According to r2SCAN+rVV10 with HSE06 band edges, cubic SrMg(100) on a tetragonal Ba3SiO5(112) substrate (remark: this method failed a lab check: a barrier's change between two metals on one substrate) has an electron barrier of 1.65 eV and a hole barrier of 3.29 eV.

According to r2SCAN with hybrid band edges, GaN covered by a-Al2Zn2O5 (remark: a learned potential made the glass; this method failed a lab check: barrier for electrons) has an electron barrier of 0.974 eV.

According to r2SCAN+rVV10 with HSE06 band edges, TiAl(101)/rhombohedral trifluoride-structured AlF3(11−20) has an electron barrier of 2.75 eV.